1. reaction Si<sub>3</sub>H<sub>8</sub>* → SiH<sub>3</sub>SiHSiH<sub>3</sub>* + H* on Ni-terminated δ-Ni<sub>2</sub>Si(100) (axes b < a < c) precovered with 13.4 Si per nm², surface cell area 1.05 nm²: rev-vdW-DF2 d(Si–H) at the transition state for the bond being cleaved 1.82 Å, absolute value of the transition-state imaginary frequency, frozen slab 235 cm^-1, transition-state net Bader charge of the adsorbate -0.18 e, ZPE(TS) − ZPE(reactant state) -0.09 eV